DFT results

At the PET-OMAD-S (machine-learned potential) level, the neutral point defect Hf(Ta) in HfTa2C3 (I4/mmm, no. 139) (vs. pure elements, 30 atoms/cell) shows a formation energy E_f of -0.87 eV.

According to DFT-PBEsol, the neutral point defect V(P) (next to 4 In) in InAlP2 (P-4m2, no. 115) (in-plane strain: -1% biaxial, plane: (001), cell size: 32 atoms, μi = μi(pure element)) has a formation energy E_f of 2.36 eV.